DFT results

[r²SCAN+rVV10 shifted to the HSE06 gap] SmPoCl in P4/nmm, No. 129: ordinary index no at 589 nm (E ⊥ c) = 3.86, nc(589 nm) = 3.29